Calculated properties

clean (0001) surface of ruthenium, HfCl4 adsorbed on a full inhibitor layer of 3-hexyne (bound by hexyne → C6H9* + ½ H2; 3.2 per nm²), less one molecule per cell,, supercell area 1.57 nm², p_gas = 10 Pa by transition-state theory on r²SCAN+rVV10 (remark: not checked against measurements; it binds more strongly between the inhibitors; rates may be too high at low temperature; with estimated vibrations) -> log10 of the equilibrium fractional coverage by the intact molecule, ignoring reactions (250 °C) -9.2
clean (110) surface of tungsten, tetrakis(tert-butoxo)hafnium adsorbed on a full inhibitor layer of acetylacetone (enol) (bound by Hacac → C5H7O2* + ½ H2; 2.7 per nm²), supercell area 1.48 nm², p_gas = 10 Pa by transition-state theory on r²SCAN+rVV10 (remark: not checked against measurements; with estimated vibrations) -> log10 of the equilibrium fractional coverage by the intact molecule, ignoring reactions (250 °C) -9.4
clean (100) surface of copper, (dimethylamino)trimethylsilane adsorbed, supercell area 1.01 nm², p_gas = 10 Pa by transition-state theory on rev-vdW-DF2//r²SCAN+rVV10 (remark: this method missed its lab check on desorption) -> log10 of the equilibrium fractional coverage by the intact molecule, ignoring reactions (250 °C) -6.9
bare (100) face of TiN, tricarbonyl(2,3-dimethylbutadiene)ruthenium adsorbed on a full inhibitor layer of pyridine (bound by pyridine → C5H4N* + ½ H2; 4.5 per nm²), less one molecule per cell,, supercell area 1.78 nm², p_gas = 10 Pa by transition-state theory on r²SCAN+rVV10 (remark: not checked against measurements; its electronic state is in doubt; with estimated vibrations) -> log10 of the equilibrium fractional coverage by the intact molecule, ignoring reactions (250 °C) -10.6